r²SCAN+rVV10 run on SrCuOSe (Cmcm, no. 63), with the lattice vectors of SrCuOS finished: density of states within about 0.2 eV of the Fermi level = 0.245 states/eV per atom